Simulation summary

At the DFT (r2SCAN) level, the (010) surface of Ag2HgGeTe3S [Cm] (remark: on (010), next to Hg and Te) shows a r2SCAN E_act for surface dissociation of H2 (gas-phase initial state) of 1.09 eV and a r²SCAN transition state energy for dissociative chemisorption of H2 of 1.09 eV.